Computed values

As on the P site (As_P) in zinc blende AlP (space group F-43m) (zero net charge) was studied in PBEsol (partly with r2SCAN force constants) + T-matrix (remark: not checked against measurements), where its phonon-scattering resonance frequency f_res equals 2.8 THz.
Within HSE06 on r2SCAN geometries, a Zn atom (neighbours O at 1.94, 1.98 and 2.04 Å; H at 1.72 Å; nearest metal Zn at 2.60 Å; 1.72 Å from the defect) at interstitial H (charge -1; as H on metal; nearest metals Zn at 1.7 Å, Zn at 1.8 Å, Zn at 2.5 Å, Zn at 2.6 Å and Zn at 3.0 Å) in amorphous In-Zn-O with In:Zn = 1:3 (remark: such values missed their lab check; a learned potential made the glass; usually not the lowest form at this charge; includes a lasting rearrangement of the glass) is found to have a C_Q(⁶⁷Zn) of -15.4 MHz and a quadrupolar asymmetry parameter ηQ of 0.78.
An In atom (bonded to 5 O at 2.04 to 2.47 Å) in amorphous 2:2:1 indium-gallium-zinc oxide (undefected host, quenched structure no. 4) was studied in LAK on r2SCAN geometries (remark: such values missed their lab check, which had only other elements; a learned potential made the glass), where its ¹¹⁵In quadrupolar coupling constant C_Q equals -169 MHz.
Within r²SCAN, a Ga atom (bonded to 5 O; 3.88 Å from the defect) at interstitial H (charge -1; as H on metal; nearest metals In at 1.7 Å, In at 2.4 Å, In at 3.1 Å, Zn at 3.3 Å and Zn at 3.6 Å) in amorphous In-Ga-Zn oxide (In:Ga:Zn = 4:2:3) (remark: not checked against measurements; a learned potential made the glass; usually not the lowest form at this charge; without the cell's charged background, about 0.2 eV higher per unit of positive charge; with the core hole its sign may differ) is found to have an initial-state Ga 1s core-level binding energy shift relative to the Ga average in the defect-free film of -0.22 eV and a ΔEB(Ga 1s, initial state) with respect to the same site in the defect-free cell of -0.28 eV.
H atom transfer from adsorbed CH3N(CH3)CH2CHN(CH2)CH3 to the Si-terminated NiSi2(111) surface, leaving CH3N(CH3)CH2CN(CH2)CH3* was studied in optB88-vdW//rev-vdW-DF2 (remark: not checked against measurements), where its ΔrE for separately adsorbed species equals -0.12 eV.
The reaction O-H* + Ru(EtCp)(dmpd) → O-Ru(EtCp)* + Hdmpd (Ru(EtCp)(dmpd) = (2,4-dimethylpentadienyl)(ethylcyclopentadienyl)ruthenium) at a full inhibitor layer of acetic acid (bound by AcOH + OH* → C2H3O2* + H2O; 3.4 per nm²) on non-crystalline SiO2 with 4.1 surface OH groups per square nanometer (supercell area 1.45 nm², p_gas = 10 Pa) was studied in transition-state theory on rev-vdW-DF2//r2SCAN+rVV10 (remark: not checked against measurements; crowded by its periodic images; from a constrained structure, not a true saddle; one patch of a glass that a learned potential made; the slab has a lower form; with estimated vibrations), where its activation energy for reaction out of the adsorbed state from the Arrhenius equation at 250 °C equals 1.67 eV and its log k (base 10, k in s⁻¹) for the surface reaction from the adsorbed state at 250 °C equals -2.8.
Within harmonic transition-state theory on optB88-vdW//rev-vdW-DF2, NbBr* dissociation to Nb* and Br* on the Si-terminated NbSi2(10-12) surface (remark: the same calculation in rev-vdW-DF2 missed its lab check on barriers) is found to have a log10 of the forward rate constant in s⁻¹ at 200 °C of 1.2, a log10 of the forward rate constant in s⁻¹ at 300 °C of 3.2 and a log10 of the forward rate constant in s⁻¹ at 400 °C of 4.5.
Within HSE06-D3//r2SCAN+rVV10, AlMe2(OiPr) adsorbed on Si0.5Ge0.5(100)-(2×1), with one H on each dimer atom (molecular adsorption, coverage 0.82 nm⁻²) (remark: not checked against measurements; one random arrangement of the alloy; counts from the monomer, though the vapour can be largely dimers; at best metastable, as a reacted form is lower in r2SCAN+rVV10) is found to have an adsorbate binding energy Eb (more negative = stronger binding) of -0.74 eV.
Within HSE06 ΔSCF on r2SCAN geometries, interstitial Al in α-Al2O3 (space group R-3c) (charge +1, atom: Al with 6 O at 1.94 to 2.16 Å and 2 Al at 2.18 to 2.40 Å, part of the defect) (remark: such values missed their lab check, which had only other elements) is found to have a binding-energy shift of the Al 2p photoemission peak from its position in the defect-free material of -1.33 eV.
A Ga atom (bonded to 4 O at 1.82 to 1.88 Å) in amorphous 2:1:2 indium-gallium-zinc oxide (undefected host, quenched structure no. 4) was studied in r²SCAN (remark: such values missed their lab check; a learned potential made the glass; the sign means little, as η is near 1), where its ⁷¹Ga quadrupolar coupling constant C_Q equals -12.4 MHz and its quadrupolar asymmetry parameter ηQ equals 0.95.
Within rev-vdW-DF2, gaseous GeI4 (from the crystal with space group Pa-3, 8 formula units per primitive cell, hypothetical packing copied from the Si analogue) is found to have a dipole moment of 0.00 D, a lowest harmonic wavenumber of 49 cm-1 and an average Ge–I bond length of 2.534 Å.
Within transition-state theory on r2SCAN+rVV10, the reaction Si-H* + HfCpCl3 → Si-Cl* + HfH(C5H5)Cl2 (HfCpCl3 = trichloro(cyclopentadienyl)hafnium) on H-capped silicon (100)-(2×1) surface, one H on each atom of the dimers (supercell area 1.18 nm², p_gas = 10 Pa) (remark: this method missed its lab check on sticking probabilities) is found to have a log10 of the net turnover frequency in s⁻¹ at 150 °C, neglecting competing reactions of -11.2, a log10 of the net turnover frequency in s⁻¹ at 250 °C, neglecting competing reactions of -9.4, a log10 of the net turnover frequency in s⁻¹ at 350 °C, neglecting competing reactions of -8.1 and a log10 of the net turnover frequency in s⁻¹ at 450 °C, neglecting competing reactions of -7.2.
a metal-ferroelectric-metal stack of (001)-oriented P4mm KNbO3 and Ir(001) electrodes at zero bias (17 cation planes thick, ending in KO, fcc Ir strained to fit the film, abrupt single-domain model, at the interface that the polarization points toward) was studied in r2SCAN+rVV10 (remark: not checked against measurements), where its areal density of O(film)–Ir(electrode) contacts equals 6.3 per nm², its min. contact length (film O to electrode Ir) equals 2.23 Å, its ⟨d⟩ of O(film)–Ir(electrode) contacts equals 2.23 Å, its areal density of K(film)–Ir(electrode) contacts equals 31.7 per nm², its min. contact length (film K to electrode Ir) equals 2.76 Å and its ⟨d⟩ of K(film)–Ir(electrode) contacts equals 3.56 Å.
gaseous TaFCl4 (name: tetrachlorofluorotantalum) was studied in B2GP-PLYP-D3(BJ)//ωB97X-D3(BJ) (remark: not checked against measurements), where its vertical ionization potential equals 11.47 eV, its adiabatic ionization energy equals 10.46 eV, its vertical electron affinity equals 1.75 eV, its adiabatic electron affinity (EA_a) equals 2.39 eV and its first VDE of the corresponding monoanion equals 2.71 eV.
a Janus WSSe monolayer (S-W-Se, Se facing up) on a single MoSe2 layer in AbA BcB registry (stacking listed bottom to top, anions in uppercase, layers strained to a common in-plane lattice constant) was studied in optB86b-vdW (remark: not checked against measurements; sensitive to the choice of valence shells), where its vdW gap d_vdW (atomic plane to atomic plane) equals 3.084 Å.
Within r²SCAN, wurtzite GaN with Ca on 8.33% of the cation sites and Ti on 8.33% of the cation sites (stress-free, one quasi-random Ga40Ca4Ti4N48 cell, single domain) (remark: the same calculation in r2SCAN+rVV10 missed its lab check) is found to have a piezoelectric tensor component d33 of 4.9 pm/V, a piezoelectric tensor component d31 of -1.9 pm/V, a piezoelectric tensor component d15 of -3.3 pm/V and a piezoelectric strain coefficient d33,f of a laterally clamped film, along c of 3.60 pm/V.
Within LAK on r2SCAN geometries, an O atom (bonded to 2 In, 1 Ga and 1 Zn; 3.47 Å from the defect) at an O vacancy holding one H (charge -1; as H on metal; the missing O was bonded to 2 In, 1 Ga and 1 Zn; nearest metals Ga at 2.0 Å, In at 2.2 Å, In at 2.2 Å, Zn at 2.3 Å and In at 3.4 Å) in amorphous 5:1:3 indium-gallium-zinc oxide (remark: such values missed their lab check; a learned potential made the glass; it may ionize in a larger cell; metals trap two of the electrons, and in HSE06 such forms are almost never as stable as charge +1) is found to have a ¹⁷O quadrupole coupling C_Q (eQV_zz/h) of 3.23 MHz.
subsurface interstitial N under the Si-terminated TaSi2(10-12) surface (1.0 N atoms/nm², most stable site 2.15 to 4.3 Å deep) was studied in r2SCAN+rVV10 on rescaled rev-vdW-DF2 geometries (remark: the same calculation in rev-vdW-DF2 missed its lab check on pure metals), where its incorporation energy of N with μ_N = E(NH3) − 3/2 E(H2) (gas-phase molecules, negative when exothermic) equals 2.28 eV and its E − E(N on surface) equals 2.72 eV.
Within r2SCAN+rVV10, one hafnium atom on an unsupported 1H-phase WS2 monolayer with one sulfur vacancy on the upper side (at the saddle point for penetration through the sheet) is found to have a height above the mid-plane of the sheet of -0.64 Å, an atoms-in-molecules (AIM) charge on Hf of 1.60 e, a Hirshfeld-partitioned spin magnetization on Hf of 0.00 Bohr magnetons, a total magnetisation of 0 Bohr magnetons, a minimum Hf–S distance of 2.31 Å and a minimum Hf–W distance of 2.55 Å.
Within HSE, Fe on the In site (Fe_In) in ZnInGaO4 (space group R3m) (neutral defect with 5 unpaired electrons, host modeled as ordered) is found to have a separation between the iron atom and each of its 3 nearest oxygen atoms of 2.07 Å, a Fe–O stretching force constant for the 3 nearest O neighbors of 1.6 eV/Å², a distance from Fe to each of its 4th through 6th closest O neighbors of 2.10 Å and a bond-stretching force constant k between Fe and its 4th through 6th closest O atoms of 0.8 eV/Å².
Within r2SCAN-D4//ωB97X-D3(BJ), gaseous MgEt(NH2) (name: amido(ethyl)magnesium) (remark: not checked against measurements) is found to have a vertical ionization potential of 7.97 eV, an adiabatic ionization energy of 7.76 eV, an adiabatic electron affinity (EA_a) of 0.31 eV and a first VDE of the corresponding monoanion of 0.72 eV.
Within r²SCAN, F on O's site in HfZrO4 (space group Pc) (polar orthorhombic phase, Hf and Zr in alternate (001) planes, charge -1, on the O site with 2 Zr at 2.03 to 2.16 Å and 1 Hf at 2.13 Å) (remark: such values missed their lab check) is found to have an initial-state shift in O 1s core-electron binding energy (ΔCEBE) from its perfect-crystal value, for a single atom 2.9 Å from the defect center of -0.30 eV, an initial-state shift in O 1s core-electron binding energy (ΔCEBE) from its perfect-crystal value, for a single atom 3.0 Å from the defect center of 0.18 eV, an initial-state shift in O 1s core-electron binding energy (ΔCEBE) from its perfect-crystal value, for a single atom 3.1 Å from the defect center of -0.05 eV, an initial-state shift in O 1s core-electron binding energy (ΔCEBE) from its perfect-crystal value, for a single atom 3.2 Å from the defect center of -0.17 eV and an initial-state shift in O 1s core-electron binding energy (ΔCEBE) from its perfect-crystal value, for a single atom 3.3 Å from the defect center of -0.29 eV.
Within HSE, Be,O-codoped wurtzite AlN with 4.17% of the cation sites occupied by Be and 4.17% of the anion sites by O (single-domain, fully relaxed Al46Be2N46O2 supercell, one special quasi-random structure) (remark: not checked against measurements) is found to have a 33 component of the piezoelectric stress tensor e of 1.55 C m⁻², a 31 component of the piezoelectric stress tensor e of -0.54 C m⁻², a 15 component of the piezoelectric stress tensor e of -0.29 C m⁻² and an e31,eff of a substrate-clamped thin film of -0.98 C m⁻².
one adsorbed Rh atom on the bare (110) surface of NiAl was studied in rev-vdW-DF2 (remark: the same calculation in r2SCAN+rVV10 missed its lab check on metal adatoms), where its atomic adsorption energy with respect to the isolated atom (negative means binding) equals -4.983 eV.
The reaction [C4H11O3Si]* + Mo(CO)6 → [C4H11O3Si]Mo(CO)5* + CO at a full inhibitor layer of butyltrihydroxysilane (bound by Si(nBu)(OH)3 + NH2* → SiC4H11O3* + NH3; 3.4 per nm²) on amorphous Si3N4 with 4.3 NH2 and 4.3 NH per 100 Å² of surface (1.16 nm² supercell) was studied in ωB97M-V//r2SCAN+rVV10 (remark: not checked against measurements; from a constrained structure, not a true saddle; its edge-sharing tetrahedra may be unusually reactive; one patch of a glass that a learned potential made; the slab has a lower form), where its transition-state energy relative to the separated reactants equals 1.03 eV and its transition-state energy relative to the adsorbed state equals 1.59 eV.
The initial uptake of HfCl4 after the inhibitor 1-hexyne (100 Pa; a layer with a one-molecule gap in each cell wherever it stays) on W(110) (clean) vs. a-SiO2 (4.1 OH nm⁻²) (P_prec = 10 Pa) was studied in transition-state theory on optB88-vdW//r2SCAN+rVV10 (no better than guessing on published processes) (remark: r2SCAN+rVV10 missed its lab check on sticking probabilities; first steps on ideal surfaces, not a film's selectivity; one patch of a glass that a learned potential made; the limits are for a further step that takes 1 s or no time; the slab has a lower form; this approach missed its lab check on selectivity; uptake on W(110) is rough), where its lower limit of log10 of the uptake-rate ratio W(110)/SiO2 at 150 °C equals -18.6, its lower limit of log10 of the uptake-rate ratio W(110)/SiO2 at 250 °C equals -18.5, its lower limit of log10 of the uptake-rate ratio W(110)/SiO2 at 350 °C equals -18.3, its upper estimate of log10 of the uptake rate on W(110) relative to SiO2 at 150 °C equals -16.1, its upper estimate of log10 of the uptake rate on W(110) relative to SiO2 at 250 °C equals -13.9 and its upper estimate of log10 of the uptake rate on W(110) relative to SiO2 at 350 °C equals -12.3.
Within non-spin-polarized r2SCAN+rVV10//rev-vdW-DF2 in VASP, the cleavage of chain-like *C6 into *CCCC and *C2 on the (211) facet of Ir (chain-C6: a chain of bare carbon atoms) (remark: the same calculation in rev-vdW-DF2 missed its lab check; these minima needn't be the lowest) is found to have an Ea (forward, from the last local minimum before the TS) of 0.493 eV and an intrinsic reverse barrier from the local minimum adjoining the transition state on the product side of 1.458 eV.
Within r2SCAN+rVV10, the band of the bend of OH bonded to two Ga (the 6th highest in wavenumber of 6 such; 2 modes per cell) on hydroxylated (010)-oriented β-Ga2O3 surface with 5.8 × 10¹⁴ terminal and 5.8 × 10¹⁴ bridging OH per cm² (cell area 1.4 nm²) (remark: not checked against measurements; noisy force constants) is found to have an IR intensity per cell from the dynamic dipole normal to the surface of 0.1 km/mol.
antipolar orthorhombic (Pbca) HfO2 with C on 12.5% of the cation sites (stress-free, one quasi-random Hf28C4O64 cell) was studied in LDA (remark: not checked against measurements), where its energy above the monoclinic phase equals 70.6 meV per formula unit.
Within r2SCAN+rVV10//rev-vdW-DF2, a layer of surface-bound NH2 on (131)-oriented C54-TiSi2 with silicon–titanium termination (unit cell with a < b < c) (surface cell area 1.11 nm²) (remark: not checked against measurements; the surface itself rearranges) is found to have an average formation energy per adsorbate with respect to NH3 and H2 gases, 11.8 adsorbates/nm² of -0.54 eV.
Within ωB97M-V//ωB97X-D3(BJ), dissociative electron ionisation of an isolated CHF2I molecule giving neutral CHFI, F⁺ and 2 outgoing electrons is found to have a thermodynamic threshold (T = 0 K) of 22.42 eV.
the gas-phase dissociation Co(SiCl3)(CO)3 → Co(CO)3 + SiCl3 was studied in r2SCAN-D4//ωB97X-D3(BJ) (remark: not checked against measurements; the double hybrid and the other functionals disagree), where its dissociation energy at 0 K equals 2.42 eV.